Relaxed structures from a DFT study of the reaction O-H* + AlMe2(OiPr) → O-AlMe(OiPr)* + CH4 (first ligand exchange) on hydroxylated wurtzite ZnO(10-10), with 3.0 terminal OH, 3.0 bridging OH and 3.0 H2O per nm²

They can include metastable forms and reference structures, such as a clean host or a free molecule. Learned potentials proposed many of the starting structures, and made any amorphous part.

A slab (AlC4H41O81Zn64), relaxed in r2SCAN+rVV10 with the first 88 atoms held:
191
Lattice="12.9027 0 0 0 10.3924 0 0 0 32.5" pbc="T T F"
H 1.854 4.167 6.003
H 8.318 4.17 6.008
H 1.847 9.373 6
H 8.319 9.37 6.008
H 6.069 4.037 6.57
H 12.515 4.037 6.569
H 6.075 9.238 6.571
H 12.517 9.236 6.568
O 1.286 4.003 6.761
O 5.088 4.026 6.765
O 7.744 4.007 6.762
O 11.533 4.026 6.764
O 1.282 9.206 6.76
O 5.092 9.226 6.764
O 7.747 9.205 6.763
O 11.533 9.224 6.76
H 4.942 3.122 7.176
H 11.389 3.121 7.174
H 4.946 8.321 7.171
H 11.388 8.32 7.169
H 1.544 2.453 7.562
H 7.999 2.456 7.565
H 1.546 7.647 7.561
H 8.002 7.651 7.565
O 4.84 1.925 8.349
O 11.291 1.925 8.347
Zn 1.596 5.087 8.326
Zn 8.048 5.091 8.327
O 4.841 7.121 8.347
O 11.292 7.121 8.347
Zn 1.595 10.286 8.326
Zn 8.048 10.287 8.33
Zn 4.858 0.016 8.388
Zn 11.307 0.016 8.384
O 1.598 1.899 8.387
O 8.049 1.902 8.389
Zn 4.857 5.212 8.388
Zn 11.308 5.212 8.388
O 1.599 7.095 8.386
O 8.051 7.097 8.39
Zn 3.285 2.573 9.286
Zn 6.37 2.577 9.334
Zn 9.738 2.574 9.289
Zn 12.822 2.575 9.333
O 3.223 4.545 9.29
O 9.675 4.546 9.292
Zn 3.287 7.769 9.285
Zn 6.372 7.772 9.333
Zn 9.739 7.77 9.288
Zn 12.823 7.772 9.332
O 3.223 9.742 9.289
O 9.676 9.742 9.292
O 0.008 4.541 9.365
O 6.46 4.542 9.366
O 0.007 9.737 9.365
O 6.46 9.737 9.367
O 3.217 1.942 11.145
O 9.669 1.943 11.146
O 3.217 7.139 11.144
O 9.669 7.139 11.147
O 0 1.941 11.18
O 6.451 1.942 11.181
Zn 0.002 5.164 11.217
Zn 3.221 5.161 11.169
Zn 6.453 5.164 11.218
Zn 9.673 5.161 11.171
O 0 7.138 11.18
O 6.451 7.138 11.181
Zn 0.001 10.359 11.217
Zn 3.221 10.357 11.169
Zn 6.452 10.36 11.218
Zn 9.673 10.357 11.171
Zn 1.617 2.58 12.08
Zn 4.825 2.575 12.082
Zn 8.068 2.58 12.08
Zn 11.278 2.576 12.082
O 1.624 4.546 12.136
O 4.824 4.545 12.131
O 8.075 4.546 12.136
O 11.277 4.545 12.132
Zn 1.617 7.776 12.079
Zn 4.826 7.771 12.081
Zn 8.068 7.777 12.08
Zn 11.279 7.772 12.082
O 1.623 9.742 12.136
O 4.824 9.74 12.131
O 8.075 9.743 12.136
O 11.276 9.74 12.132
O 1.601 1.96 13.949
O 4.834 7.149 13.945
O 1.591 7.159 13.945
O 4.846 1.962 13.956
O 8.057 1.963 13.955
O 11.282 1.957 13.957
Zn 1.621 5.193 13.979
Zn 4.86 5.177 13.99
Zn 8.067 5.189 13.995
Zn 11.275 5.18 13.992
O 8.064 7.159 13.956
O 11.274 7.155 13.968
Zn 1.606 10.387 13.986
Zn 4.841 10.384 13.981
Zn 8.07 10.385 13.991
Zn 11.278 10.376 13.987
Zn 3.218 2.582 14.873
Zn 6.453 2.581 14.912
Zn 9.669 2.605 14.882
Zn 12.898 2.569 14.907
O 0.009 4.545 14.884
O 3.23 4.552 14.891
O 6.469 4.556 14.946
Zn 3.211 7.783 14.858
Zn 6.444 7.78 14.878
Zn 9.666 7.753 14.932
Zn 12.894 7.784 14.9
O 9.67 9.73 14.92
O 3.221 9.753 14.899
O 6.455 9.759 14.92
O 12.899 9.759 14.92
O 9.665 4.579 14.956
Zn 3.29 0.001 16.744
O 3.211 1.964 16.722
O 9.663 1.968 16.724
Zn 3.318 5.187 16.731
Zn 12.876 5.195 16.72
O 3.193 7.149 16.7
O 6.424 7.143 16.733
Zn 6.375 0.012 16.774
Zn 9.749 0.007 16.753
O 0 1.952 16.782
O 6.441 1.979 16.794
Zn 6.451 5.16 16.822
Zn 9.708 5.16 16.846
O 9.629 7.148 16.821
O 12.896 7.166 16.768
Zn 12.834 10.374 16.782
Zn 4.8 7.826 17.625
Zn 8.071 2.538 17.748
Zn 4.81 2.642 17.708
Zn 11.277 2.625 17.695
O 1.633 4.517 17.671
O 11.341 4.53 17.668
O 4.845 4.554 17.726
Zn 8.01 7.751 17.714
Zn 11.274 7.828 17.73
O 1.618 9.704 17.689
O 4.831 9.731 17.713
O 8.06 9.739 17.689
O 11.28 9.733 17.734
Zn 1.616 2.514 17.754
Zn 1.611 7.694 17.752
O 8.082 4.541 17.87
H 1.689 5.082 18.49
H 1.661 10.261 18.513
H 8.107 10.303 18.512
H 11.514 5.69 18.754
H 4.709 0.526 18.891
H 11.175 0.532 18.9
H 4.743 5.739 18.871
O 1.906 1.424 19.317
O 4.559 1.427 19.305
O 8.377 1.425 19.307
O 11.026 1.436 19.311
O 1.972 6.616 19.308
O 11.445 6.563 19.267
O 4.622 6.651 19.289
O 7.595 6.843 19.42
H 3.577 1.441 19.502
H 10.04 1.449 19.495
H 3.646 6.675 19.515
Al 7.988 5.084 19.604
H 6.7 7.054 19.719
H 10.674 6.3 19.844
H 1.348 6.727 20.031
H 1.338 1.595 20.073
H 7.795 1.608 20.051
H 5.927 3.522 20.064
H 11.886 3.837 20.245
O 9.576 5.131 20.341
C 6.651 4.096 20.647
H 9.634 3.238 21.158
C 11.576 4.122 21.251
C 10.062 4.236 21.34
H 6.061 4.787 21.259
H 7.116 3.397 21.35
H 12.045 5.078 21.5
H 11.938 3.365 21.95
C 9.628 4.717 22.716
H 8.541 4.788 22.777
H 10.048 5.707 22.908
H 9.975 4.036 23.496

A slab (AlC4H41O81Zn64), relaxed in r2SCAN+rVV10 with the first 88 atoms held:
191
Lattice="12.9027 0 0 0 10.3924 0 0 0 32.5" pbc="T T F"
H 1.854 4.167 6.003
H 8.318 4.17 6.008
H 1.847 9.373 6
H 8.319 9.37 6.008
H 6.069 4.037 6.57
H 12.515 4.037 6.569
H 6.075 9.238 6.571
H 12.517 9.236 6.568
O 1.286 4.003 6.761
O 5.088 4.026 6.765
O 7.744 4.007 6.762
O 11.533 4.026 6.764
O 1.282 9.206 6.76
O 5.092 9.226 6.764
O 7.747 9.205 6.763
O 11.533 9.224 6.76
H 4.942 3.122 7.176
H 11.389 3.121 7.174
H 4.946 8.321 7.171
H 11.388 8.32 7.169
H 1.544 2.453 7.562
H 7.999 2.456 7.565
H 1.546 7.647 7.561
H 8.002 7.651 7.565
O 4.84 1.925 8.349
O 11.291 1.925 8.347
Zn 1.596 5.087 8.326
Zn 8.048 5.091 8.327
O 4.841 7.121 8.347
O 11.292 7.121 8.347
Zn 1.595 10.286 8.326
Zn 8.048 10.287 8.33
Zn 4.858 0.016 8.388
Zn 11.307 0.016 8.384
O 1.598 1.899 8.387
O 8.049 1.902 8.389
Zn 4.857 5.212 8.388
Zn 11.308 5.212 8.388
O 1.599 7.095 8.386
O 8.051 7.097 8.39
Zn 3.285 2.573 9.286
Zn 6.37 2.577 9.334
Zn 9.738 2.574 9.289
Zn 12.822 2.575 9.333
O 3.223 4.545 9.29
O 9.675 4.546 9.292
Zn 3.287 7.769 9.285
Zn 6.372 7.772 9.333
Zn 9.739 7.77 9.288
Zn 12.823 7.772 9.332
O 3.223 9.742 9.289
O 9.676 9.742 9.292
O 0.008 4.541 9.365
O 6.46 4.542 9.366
O 0.007 9.737 9.365
O 6.46 9.737 9.367
O 3.217 1.942 11.145
O 9.669 1.943 11.146
O 3.217 7.139 11.144
O 9.669 7.139 11.147
O 0 1.941 11.18
O 6.451 1.942 11.181
Zn 0.002 5.164 11.217
Zn 3.221 5.161 11.169
Zn 6.453 5.164 11.218
Zn 9.673 5.161 11.171
O 0 7.138 11.18
O 6.451 7.138 11.181
Zn 0.001 10.359 11.217
Zn 3.221 10.357 11.169
Zn 6.452 10.36 11.218
Zn 9.673 10.357 11.171
Zn 1.617 2.58 12.08
Zn 4.825 2.575 12.082
Zn 8.068 2.58 12.08
Zn 11.278 2.576 12.082
O 1.624 4.546 12.136
O 4.824 4.545 12.131
O 8.075 4.546 12.136
O 11.277 4.545 12.132
Zn 1.617 7.776 12.079
Zn 4.826 7.771 12.081
Zn 8.068 7.777 12.08
Zn 11.279 7.772 12.082
O 1.623 9.742 12.136
O 4.824 9.74 12.131
O 8.075 9.743 12.136
O 11.276 9.74 12.132
O 1.598 1.965 13.955
O 4.846 1.965 13.957
O 8.046 1.966 13.955
O 11.288 1.965 13.956
Zn 1.61 5.188 13.995
Zn 4.84 5.177 13.992
Zn 8.058 5.188 13.993
Zn 11.301 5.176 13.993
O 4.849 7.149 13.954
O 11.285 7.148 13.954
O 1.596 7.156 13.951
O 8.046 7.157 13.952
Zn 1.605 10.385 13.987
Zn 4.851 10.384 13.976
Zn 8.06 10.39 13.986
Zn 11.28 10.384 13.977
Zn 3.22 2.598 14.868
Zn 6.449 2.585 14.926
Zn 9.664 2.586 14.881
Zn 12.896 2.597 14.902
O 3.219 4.567 14.928
O 6.454 4.561 14.94
O 9.675 4.557 14.908
Zn 3.225 7.766 14.866
Zn 6.448 7.773 14.922
Zn 9.663 7.779 14.874
Zn 12.891 7.763 14.903
O 3.23 9.738 14.867
O 12.891 9.74 14.897
O 6.458 9.752 14.922
O 9.668 9.753 14.905
O 0.011 4.572 14.962
Zn 3.328 0.014 16.694
Zn 9.741 0 16.75
Zn 12.796 0.014 16.738
O 3.229 1.973 16.713
O 9.654 1.964 16.729
O 3.202 7.133 16.72
O 9.656 7.156 16.724
O 6.447 1.966 16.804
O 12.868 1.981 16.773
Zn 3.287 5.164 16.799
Zn 6.374 5.19 16.805
Zn 9.758 5.192 16.754
O 12.893 7.138 16.79
O 6.439 7.163 16.8
Zn 6.399 10.386 16.776
Zn 12.872 5.161 16.851
O 1.614 9.775 17.537
Zn 1.62 7.792 17.62
Zn 1.612 2.454 17.727
Zn 4.816 2.63 17.726
Zn 11.253 2.642 17.71
O 8.074 4.521 17.702
Zn 4.805 7.828 17.72
Zn 11.26 7.833 17.68
O 4.836 9.735 17.698
O 8.07 9.709 17.698
O 11.28 9.739 17.723
Zn 8.069 2.516 17.771
O 1.637 4.469 17.78
O 4.838 4.537 17.763
O 11.282 4.55 17.757
Zn 8.066 7.7 17.767
H 1.657 10.287 18.4
H 8.131 5.074 18.526
H 8.12 10.265 18.521
H 1.803 4.735 18.737
H 4.745 0.478 18.844
H 11.187 0.542 18.908
H 4.672 5.818 18.935
H 11.197 5.757 18.922
O 1.876 1.283 19.248
O 4.576 1.367 19.297
O 8.385 1.425 19.33
O 11.039 1.443 19.323
O 8.405 6.638 19.339
O 4.501 6.718 19.322
O 11.065 6.667 19.327
H 3.596 1.336 19.473
H 10.057 1.451 19.519
H 10.084 6.684 19.533
O 1.745 7.539 19.553
H 1.301 1.419 20.006
H 0.882 7.455 19.971
H 7.821 1.583 20.091
H 2.985 3.103 20.142
H 7.826 6.8 20.09
O 2.426 5.048 20.272
Al 3.08 6.673 20.417
C 2.855 3.858 20.921
H 4.955 4.379 20.932
H 0.814 3.292 21.335
C 4.189 4.026 21.629
C 1.765 3.383 21.867
H 4.524 3.068 22.032
H 3.494 8.589 22.049
C 3.436 7.5 22.148
H 2.019 2.416 22.309
H 4.109 4.737 22.455
H 4.383 7.174 22.588
H 1.626 4.106 22.675
H 2.654 7.293 22.885

A slab (AlC4H41O81Zn64), relaxed in r2SCAN+rVV10 with the first 88 atoms held:
191
Lattice="12.9027 0 0 0 10.3924 0 0 0 32.5" pbc="T T F"
H 1.854 4.167 6.003
H 8.318 4.17 6.008
H 1.847 9.373 6
H 8.319 9.37 6.009
H 6.069 4.037 6.57
H 12.515 4.037 6.569
H 6.075 9.238 6.571
H 12.516 9.236 6.568
O 1.286 4.004 6.761
O 5.088 4.026 6.765
O 7.744 4.007 6.762
O 11.533 4.026 6.764
O 1.282 9.206 6.76
O 5.092 9.226 6.764
O 7.748 9.205 6.763
O 11.533 9.224 6.76
H 4.942 3.122 7.176
H 11.389 3.121 7.174
H 4.946 8.321 7.171
H 11.388 8.32 7.169
H 1.544 2.453 7.562
H 7.999 2.456 7.565
H 1.546 7.647 7.561
H 8.002 7.651 7.565
O 4.84 1.925 8.349
O 11.291 1.925 8.347
Zn 1.596 5.087 8.326
Zn 8.048 5.091 8.327
O 4.842 7.121 8.347
O 11.292 7.121 8.347
Zn 1.596 10.286 8.326
Zn 8.048 10.287 8.33
Zn 4.858 0.016 8.388
Zn 11.308 0.016 8.384
O 1.598 1.9 8.387
O 8.049 1.902 8.39
Zn 4.858 5.212 8.388
Zn 11.308 5.212 8.388
O 1.599 7.095 8.386
O 8.051 7.097 8.39
Zn 3.285 2.573 9.286
Zn 6.37 2.577 9.334
Zn 9.738 2.574 9.288
Zn 12.822 2.575 9.333
O 3.223 4.545 9.29
O 9.675 4.546 9.292
Zn 3.287 7.769 9.285
Zn 6.372 7.772 9.333
Zn 9.739 7.77 9.288
Zn 12.823 7.772 9.332
O 3.223 9.742 9.289
O 9.676 9.742 9.292
O 0.008 4.541 9.365
O 6.46 4.542 9.366
O 0.007 9.737 9.365
O 6.46 9.737 9.367
O 3.217 1.942 11.145
O 9.669 1.943 11.146
O 3.217 7.139 11.144
O 9.669 7.139 11.147
O 0 1.941 11.18
O 6.451 1.942 11.182
Zn 0.002 5.164 11.217
Zn 3.221 5.161 11.169
Zn 6.453 5.164 11.218
Zn 9.673 5.161 11.171
O 0 7.138 11.18
O 6.451 7.138 11.181
Zn 0.001 10.359 11.217
Zn 3.221 10.357 11.169
Zn 6.452 10.36 11.218
Zn 9.673 10.357 11.171
Zn 1.617 2.58 12.08
Zn 4.825 2.576 12.082
Zn 8.068 2.58 12.08
Zn 11.278 2.576 12.082
O 1.624 4.546 12.136
O 4.824 4.545 12.131
O 8.075 4.546 12.136
O 11.277 4.545 12.132
Zn 1.617 7.776 12.079
Zn 4.826 7.771 12.081
Zn 8.068 7.777 12.08
Zn 11.279 7.772 12.082
O 1.624 9.742 12.136
O 4.824 9.74 12.131
O 8.075 9.743 12.136
O 11.276 9.74 12.132
O 1.594 1.964 13.954
O 4.848 1.959 13.953
O 8.051 1.963 13.952
O 11.292 1.965 13.956
Zn 1.606 5.194 13.99
Zn 4.846 5.179 13.985
Zn 8.064 5.192 13.988
Zn 11.299 5.184 13.989
O 1.593 7.162 13.957
O 4.841 7.151 13.956
O 8.047 7.161 13.953
O 11.294 7.157 13.962
Zn 1.605 10.383 13.99
Zn 4.847 10.38 13.978
Zn 8.055 10.388 13.989
Zn 11.281 10.385 13.977
Zn 3.221 2.594 14.861
Zn 6.451 2.576 14.922
Zn 9.667 2.586 14.878
Zn 12.897 2.607 14.903
O 3.221 4.563 14.899
O 6.46 4.553 14.921
O 9.677 4.559 14.905
Zn 3.22 7.764 14.882
Zn 6.443 7.776 14.919
Zn 9.665 7.783 14.876
Zn 12.897 7.764 14.932
O 3.227 9.736 14.878
O 12.891 9.741 14.903
O 6.453 9.753 14.929
O 9.668 9.756 14.905
O 0.006 4.584 14.957
Zn 12.78 0.026 16.736
O 3.239 1.954 16.7
O 9.661 1.965 16.727
Zn 9.758 5.197 16.749
O 3.184 7.146 16.743
O 9.66 7.162 16.725
Zn 3.339 10.388 16.71
Zn 9.735 0 16.751
O 6.453 1.945 16.794
O 12.872 1.99 16.776
Zn 3.294 5.179 16.757
Zn 6.392 5.193 16.777
Zn 12.868 5.184 16.843
O 0.012 7.167 16.839
O 6.429 7.164 16.793
Zn 6.379 10.364 16.794
O 1.599 9.826 17.568
Zn 1.63 2.476 17.702
Zn 4.825 2.625 17.699
Zn 11.256 2.651 17.707
O 1.642 4.478 17.696
O 4.846 4.524 17.701
O 8.076 4.514 17.686
Zn 1.624 7.828 17.693
Zn 11.255 7.838 17.717
O 4.827 9.71 17.74
O 8.067 9.706 17.701
O 11.274 9.746 17.731
Zn 8.069 2.508 17.763
O 11.284 4.559 17.752
Zn 8.058 7.697 17.754
Zn 4.798 7.794 17.762
H 1.649 10.377 18.402
H 8.116 5.071 18.51
H 8.118 10.26 18.524
H 1.84 4.766 18.654
H 4.725 0.521 18.896
H 11.184 0.552 18.906
H 4.73 5.689 18.882
H 11.141 5.753 18.921
O 1.913 1.376 19.283
O 4.577 1.424 19.312
O 8.386 1.429 19.329
O 11.041 1.453 19.324
O 4.562 6.578 19.309
O 8.348 6.615 19.322
O 10.983 6.657 19.326
H 3.594 1.436 19.49
H 10.059 1.464 19.52
H 9.998 6.664 19.514
O 2.036 7.805 19.622
H 1.335 1.559 20.029
H 1.925 8.67 20.025
H 7.819 1.594 20.087
O 2.304 5.095 20.1
H 7.75 6.764 20.059
H 0.841 3.698 20.318
Al 3.152 6.616 20.405
H 12.794 5.925 20.903
C 1.413 4.386 20.963
H 2.935 2.935 21.452
C 0.42 5.317 21.637
C 2.21 3.568 21.965
H 12.583 4.742 22.199
C 3.634 7.178 22.211
H 4.221 8.103 22.176
H 0.932 5.98 22.339
H 1.551 2.935 22.564
H 2.75 4.232 22.644
H 4.266 6.437 22.711
H 2.786 7.369 22.873

A slab (AlC4H41O81Zn64), relaxed in r2SCAN+rVV10 with the first 88 atoms held:
191
Lattice="12.9027 0 0 0 10.3924 0 0 0 32.5" pbc="T T F"
H 1.854 4.167 6.003
H 8.318 4.17 6.008
H 1.847 9.373 6
H 8.319 9.37 6.009
H 6.069 4.037 6.57
H 12.515 4.037 6.569
H 6.075 9.238 6.571
H 12.516 9.236 6.568
O 1.286 4.004 6.761
O 5.088 4.026 6.765
O 7.744 4.007 6.762
O 11.533 4.026 6.764
O 1.282 9.206 6.76
O 5.092 9.226 6.764
O 7.748 9.205 6.763
O 11.533 9.224 6.76
H 4.942 3.122 7.176
H 11.389 3.121 7.174
H 4.946 8.321 7.171
H 11.388 8.32 7.169
H 1.544 2.453 7.562
H 7.999 2.456 7.565
H 1.546 7.647 7.561
H 8.002 7.651 7.565
O 4.84 1.925 8.349
O 11.291 1.925 8.347
Zn 1.596 5.087 8.326
Zn 8.048 5.091 8.327
O 4.842 7.121 8.347
O 11.292 7.121 8.347
Zn 1.596 10.286 8.326
Zn 8.048 10.287 8.33
Zn 4.858 0.016 8.388
Zn 11.308 0.016 8.384
O 1.598 1.9 8.387
O 8.049 1.902 8.39
Zn 4.858 5.212 8.388
Zn 11.308 5.212 8.388
O 1.599 7.095 8.386
O 8.051 7.097 8.39
Zn 3.285 2.573 9.286
Zn 6.37 2.577 9.334
Zn 9.738 2.574 9.288
Zn 12.822 2.575 9.333
O 3.223 4.545 9.29
O 9.675 4.546 9.292
Zn 3.287 7.769 9.285
Zn 6.372 7.772 9.333
Zn 9.739 7.77 9.288
Zn 12.823 7.772 9.332
O 3.223 9.742 9.289
O 9.676 9.742 9.292
O 0.008 4.541 9.365
O 6.46 4.542 9.366
O 0.007 9.737 9.365
O 6.46 9.737 9.367
O 3.217 1.942 11.145
O 9.669 1.943 11.146
O 3.217 7.139 11.144
O 9.669 7.139 11.147
O 0 1.941 11.18
O 6.451 1.942 11.182
Zn 0.002 5.164 11.217
Zn 3.221 5.161 11.169
Zn 6.453 5.164 11.218
Zn 9.673 5.161 11.171
O 0 7.138 11.18
O 6.451 7.138 11.181
Zn 0.001 10.359 11.217
Zn 3.221 10.357 11.169
Zn 6.452 10.36 11.218
Zn 9.673 10.357 11.171
Zn 1.617 2.58 12.08
Zn 4.825 2.576 12.082
Zn 8.068 2.58 12.08
Zn 11.278 2.576 12.082
O 1.624 4.546 12.136
O 4.824 4.545 12.131
O 8.075 4.546 12.136
O 11.277 4.545 12.132
Zn 1.617 7.776 12.079
Zn 4.826 7.771 12.081
Zn 8.068 7.777 12.08
Zn 11.279 7.772 12.082
O 1.624 9.742 12.136
O 4.824 9.74 12.131
O 8.075 9.743 12.136
O 11.276 9.74 12.132
O 8.057 7.156 13.945
O 11.291 7.151 13.948
O 1.603 1.963 13.954
O 4.836 1.961 13.959
O 8.049 1.963 13.953
O 11.292 1.958 13.955
Zn 1.61 5.185 13.995
Zn 4.834 5.183 13.986
Zn 8.057 5.187 13.991
Zn 11.29 5.18 13.984
O 1.608 7.156 13.954
O 4.835 7.156 13.954
Zn 1.613 10.385 13.99
Zn 4.834 10.382 13.983
Zn 8.063 10.388 13.989
Zn 11.291 10.379 13.984
Zn 3.216 2.591 14.885
Zn 6.447 2.578 14.913
Zn 9.669 2.582 14.879
Zn 12.9 2.573 14.916
O -0.001 4.549 14.92
O 3.223 4.565 14.927
O 6.448 4.554 14.924
O 9.671 4.553 14.904
Zn 3.219 7.77 14.896
Zn 6.453 7.785 14.885
Zn 9.673 7.775 14.876
Zn 12.899 7.776 14.896
O 3.222 9.745 14.913
O 9.673 9.749 14.904
O 0.004 9.754 14.921
O 6.451 9.764 14.925
O 3.214 1.958 16.733
O 9.662 1.951 16.725
O 6.462 7.161 16.744
O 9.671 7.152 16.721
Zn 6.387 0.003 16.782
O 12.895 1.945 16.789
O 6.443 1.974 16.797
Zn 3.29 5.191 16.788
Zn 6.378 5.191 16.779
Zn 9.753 5.187 16.752
Zn 12.82 5.185 16.78
O 3.233 7.163 16.762
O 12.883 7.157 16.758
Zn 3.297 10.383 16.756
Zn 9.757 10.378 16.751
Zn 12.837 10.364 16.785
Zn 11.269 2.628 17.696
Zn 4.815 2.651 17.698
O 1.604 4.499 17.674
O 8.064 4.514 17.683
O 11.28 4.535 17.741
Zn 8.071 7.694 17.738
Zn 4.853 7.849 17.672
Zn 11.276 7.814 17.706
O 1.623 9.685 17.7
O 8.068 9.706 17.687
O 11.287 9.728 17.741
O 4.838 9.758 17.749
Zn 1.613 2.506 17.754
Zn 8.077 2.512 17.76
O 4.835 4.562 17.768
Zn 1.606 7.663 17.76
H 1.573 5.094 18.486
H 8.116 5.088 18.498
H 1.665 10.25 18.516
H 8.119 10.253 18.514
H 11.185 0.529 18.898
H 4.723 0.557 18.898
H 4.901 5.768 18.943
H 11.179 5.757 18.961
O 1.909 1.419 19.329
O 8.381 1.427 19.327
O 11.045 1.432 19.319
O 4.579 1.456 19.329
O 1.511 6.52 19.282
O 8.345 6.606 19.306
O 5.068 6.689 19.307
O 10.999 6.66 19.347
H 10.065 1.449 19.515
H 3.597 1.471 19.514
H 10.015 6.655 19.524
H 7.662 6.718 19.973
H 4.41 6.922 20.012
H 1.302 1.577 20.057
H 7.807 1.595 20.078
H 5.337 9.315 20.784
Al 1.753 6.965 20.878
O 3.343 7.594 21.123
H 2.977 10.228 21.219
H 5.91 7.918 21.714
C 5.3 8.821 21.759
C 3.863 8.483 22.114
C 2.994 9.727 22.191
H 12.857 5.843 22.271
H 12.682 7.58 22.345
C 0.519 6.774 22.357
H 1.968 9.47 22.472
H 5.731 9.492 22.503
H 3.377 0.037 22.933
H 3.845 7.969 23.084
H 1.014 6.791 23.33
